Formula, Space group, Case, Method, Remark, Result
a-Nb2O5, -, "one Ne atom, at one cell's lowest site, centred 2.89 Å from the nearest atom of the undisturbed glass, closest contact Ne to O 2.91 Å, at rest", r2SCAN+rVV10, a learned potential made the glass, Bader charge on Ne -0.02 e; maximum displacement magnitude among the glass matrix atoms 0.01 Å; distortion energy of the glass matrix 0.00 eV
hydroxylated (-111) face of monoclinic-phase HfO2 bearing 2.3 terminal and 2.3 bridging OH groups per square nanometer, -, "surface O atom (bonded to 2 Hf, and to Hf of the adsorbate; 0.7 Å below the adsorbate-free surface's top heavy atom) beside the adsorbed product of the step O-H* + O-Hf(NEtMe)3* → (O)2Hf(NEtMe)2* + HNEtMe (earlier: Hf(NEtMe)4 binds at O-H and loses NEtMe as HNEtMe), coverage 0.76 per nm²", HSE06 ΔSCF on r2SCAN+rVV10 geometries, "its lab check passed, but had no case like this; the product may have lower forms", "O 1s core-level binding energy (CLBE, from the surface's pre-adsorption vacuum level, aligned to one measured peak) 535.11 eV; ΔBE(O 1s) vs. the substrate peak -0.09 eV"
vacant O site in amorphous In–Zn oxide (In:Zn = 2:1), -, "168-atom sample no. 3, Fermi level at the conduction band minimum, against ½O2", HSE06, a learned potential made the glass; not checked against measurements, "defect formation energy at the lowest-energy site, q = 0 2.05 eV"
"methylated a-SiO2 representing SiOCH, with surface densities of 2.8 nm⁻² for Si-CH3 and 1.4 nm⁻² for OH", -, "bis(ethylcyclopentadienyl)ruthenium adsorbed on a full inhibitor layer of (diethylamino)trimethylsilane (bound by SiMe3(NEt2) + H* → SiC3H9* + C4H11N; 0.7 per nm²), 1.45 nm² cell", r2SCAN+rVV10, one patch of a glass that a learned potential made; the slab may have a lower form, minimum H(molecule)–O(surface) distance 2.32 Å; precursor Ru height above the top non-hydrogen atom of the undisturbed layer 0.1 Å; Bader charge of the adsorbate 0.01 e
W(110) (clean surface), -, "reaction MeSH → CH3S* + H* (by C-H scission; MeSH = methanethiol), 1.13 nm² cell", rev-vdW-DF2//r2SCAN+rVV10, not checked against measurements, "ΔE, separated reactants → adsorbed products -1.99 eV"
Ta at the Σ13 (510)[001] symmetric tilt grain boundary in bcc Mo, -, "substituting for Mo 3.0 Å from the boundary plane, one solute atom per 0.76 nm²", r²SCAN, this method missed its lab check, segregation energy relative to a substitutional site in bulk Mo (negative = favorable segregation) 0.18 eV
non-crystalline In–Ga–Zn oxide with [In]:[Ga]:[Zn] = 2:1:2, -, "O atom (bonded to 2 In and 2 Zn; 2.64 Å from the defect) at an O vacancy (charge +2; the missing O was bonded to 3 In; nearest metals In at 2.2 Å, In at 2.9 Å, In at 3.0 Å, Zn at 3.1 Å and Ga at 3.6 Å)", r²SCAN, such values missed their lab check; a learned potential made the glass, C_Q (e²qQ/h) of ¹⁷O 3.03 MHz; quadrupole asymmetry parameter η 0.60
Si2Cl6 adsorbed on bare Co(0001), -, "coverage 1.19 per nm², intact", r2SCAN+rVV10, "at best metastable, as a reacted form is lower in r2SCAN+rVV10", "smallest interatomic distance between non-bonded adsorbate Cl and surface Co atoms 3.18 Å; largest-magnitude change in Si-Si bond length on adsorption (signed) 0.036 Å; largest Si-Cl bond length change, adsorbed minus free molecule 0.007 Å"
oxygen atom replacing bismuth in a free-standing BiOCl monolayer, -, -, rev-vdW-DF2, such values missed their lab check, "(0/-) defect level above the top of the valence band 0.64 eV; (0/-) defect level below the bottom of the conduction band 2.11 eV; Fermi-level position of the 0/-1 charge-state transition, with the vacuum level as zero -7.02 eV; (-/2-) defect level above the top of the valence band 1.64 eV; (-/2-) defect level below the bottom of the conduction band 1.11 eV; Fermi-level position of the -1/-2 charge-state transition, with the vacuum level as zero -6.02 eV"
single Ga atom on freestanding GaSe monolayer with one Se vacancy in the top Se layer, -, -, r2SCAN+rVV10, not checked against measurements; may not be converged, "out-of-plane migration barrier through the layer, starting at the deepest site 3.02 eV"
Ga7Co2Mg3, C2/c, "r2SCAN structure, axes a < c < b", LAK + Boltzmann transport with a constant mean free path, not checked against measurements, "transverse Lorentz-force magnetoresistance Δρ/ρ (mean over three axes, B × MFP = 100 T nm) 5.2 %; transverse Lorentz-force magnetoresistance Δρ/ρ (mean over three axes, B × MFP = 1000 T nm) 100 %; longitudinal orbital MR (three-axis average, field × mean free path = 100 T nm) 2.8 %; longitudinal orbital MR (three-axis average, field × mean free path = 1000 T nm) 43 %"
TiN(111)/orthorhombic Hf0.5Zr0.5O2/TiN(111) stack with 5.6 additional O atoms per nm², -, "Cl on O's site (1.6 Å into the orthorhombic Hf0.5Zr0.5O2 from the electrode's outer plane that the polarization points away from; nearest its centre are Cl at 0.0 Å, Ti at 2.4 Å and Ti at 2.5 Å) in a stack", PBEsol on r2SCAN geometries, atoms' shifts narrowly missed their lab check; one small model of the interface; the oxide has a head-to-head domain wall, "initial-state ΔBE(O 1s) due to the defect (avg. of 2 atoms, 2.9 Å from defect center) -0.05 eV; initial-state Zr 3d XPS shift produced by the defect at a single atomic site 2.9 Å from its center 0.02 eV; defect-induced ΔE_B(O 1s) (initial state, averaged over 2 atoms 3.0 Å from the defect center, lower of 2 distinct values there) 0.04 eV; defect-induced O 1s XPS binding energy shift in the initial-state approximation for the one atom of the higher-valued of 2 types located 3.0 Å from the center of the defect 0.10 eV; initial-state Zr 3d XPS shift produced by the defect at a single atomic site 3.1 Å from its center 0.09 eV; initial-state ΔBE(N 1s) due to the defect (avg. of 2 atoms, 3.2 Å from defect center) 0.01 eV"
zinc-blende GeSi, -, "Li_{i}, ordered model, charge +1", PBEsol (partly with r2SCAN force constants) + T-matrix, "not checked against measurements; the real, disordered material conducts heat much less well", ν_res for phonon scattering 4.4 THz
amorphous In-Ga-Zn oxide (In:Ga:Zn = 5:1:6), -, "O atom (bonded to 3 In and 1 Zn; 3.88 Å from the defect) at an O vacancy holding one H (charge +1; as H on metal; the missing O was bonded to 4 In; nearest metals In at 1.9 Å, In at 2.3 Å, In at 2.3 Å, In at 2.4 Å and In at 3.8 Å)", LAK on r2SCAN geometries, such values missed their lab check; a learned potential made the glass, C_Q (e²qQ/h) of ¹⁷O -0.53 MHz
clean (100) surface of silicon with p(2×2) ordering of buckled dimers, -, "F atom (bonded to C; one of 2 alike) of intact adsorbed CF2, coverage 0.85 per nm²", PBEsol ΔSCF on r2SCAN+rVV10 geometries, not checked against measurements, ΔBE(F 1s) vs. F bonded to C in CF2(g) -4.36 eV
"AlN (10-10) surface, NH2:Al = 1:1 and H:N = 1:1 in the top layer, NH2 on Al and H on N", -, "reaction N-H* + N-AlCl2* → (N)2AlCl* + HCl (later ligand exchange; following N-H* + AlCl3 → N-AlCl2* + HCl; the grafted Al is bonded to one N and two NH2 of the surface), 0.93 nm² cell", r2SCAN+rVV10, may be largely strain; other bonds change too, "Al–N distance for the bond formed in the reaction, in the product 1.95 Å"
2H-WSe2, P63/mmc, Sr on W's site, DD-RSH-CAM, this charge state isn't settled, "nearest-neighbour distance d_NN of Sr (neighbour: Se), charge -3 2.77 Å; Sr displacement from the ideal lattice site, charge state -3 0.01 Å"
non-crystalline In–Ga–Zn oxide with [In]:[Ga]:[Zn] = 4:1:1, -, "H atom (neighbours In at 1.80 Å (which has 4 O), In at 2.03 Å (4 O); nearest O at 2.66 and 2.68 Å) at an O vacancy holding one H (charge +1; as H on metal; the missing O was bonded to 4 In; nearest metals In at 2.0 Å, In at 2.1 Å, In at 2.2 Å, In at 2.8 Å and In at 3.7 Å)", r²SCAN, "such values missed their lab check, which had only other elements; a learned potential made the glass", ²H quadrupole coupling constant C_Q 0.051 MHz; quadrupole asymmetry parameter η 0.38
non-crystalline In–Ga–Zn oxide with [In]:[Ga]:[Zn] = 2:1:1, -, "O atom (bonded to 4 In; 3.12 Å from the defect) at an O vacancy (charge 0; the missing O was bonded to 2 In and 1 Ga; nearest metals In at 1.6 Å, In at 1.8 Å, In at 2.7 Å, Ga at 2.8 Å and Ga at 3.4 Å)", r²SCAN, not checked against measurements; a learned potential made the glass; with the core hole its sign may differ, "O 1s XPS binding energy shift (initial-state approximation) referenced to the mean of all O sites in the defect-free film 0.05 eV; initial-state contribution to the O 1s binding energy shift, referenced to the same atom with no defect present -0.36 eV"
"antipolar orthorhombic (Pbca) Hf0.5Zr0.5O2 with Y on 6.25% of the cation sites, Ge on 3.12% of the cation sites and compensating vacancies on 1.56% of the O sites", -, "stress-free, one quasi-random Zr15Hf14Y2GeO63 cell", r2SCAN+rVV10, not checked against measurements, "smallest of the three pseudocubic lattice parameters 5.035 Å; pseudocubic lattice parameter b_pc, with a_pc ≤ b_pc ≤ c_pc 5.066 Å; longest pseudocubic lattice parameter 5.245 Å"
gaseous CF4, -, name: carbon tetrafluoride, CCSD(T)//ωB97X-D3(BJ), not checked against measurements, IP_ad (cation is a complex of weakly interacting fragments) 14.43 eV
interstitial Au in amorphous Ta2N, -, "relaxed from the largest voids, mean over sites", RPBE on r2SCAN geometries, the same calculation in r2SCAN missed its lab check; a learned potential made the glass; other atoms move most in some hops; the glass settled further at some sites; some hops don't start from their lowest state; single hops understate the barrier to diffusion, lowest barrier for a single hop 1.58 eV; E_sol at the TS of the minimum-barrier hop (vs. bulk Au) 1.85 eV
5-atom Rh cluster on bare β-Si3N4(0001), -, unreacted with the surface, r2SCAN+rVV10, "this method missed its lab check; the surface is metastable, as it has a lower form; the flat form isn't level", energy of the heaped or upright form less the flat-lying form 0.87 eV
cubic boron monoarsenide, F-43m, "Na_{i}, charge +1", HSE06, -, d(Na–B) for the 4 closest B atoms 2.18 Å; force constant k of the Na–B stretch (4 nearest B atoms) 6.3 eV/Å²; d(Na–As) for the 6 closest As atoms 2.49 Å; force constant k of the Na–As stretch (6 nearest As atoms) 5.5 eV/Å²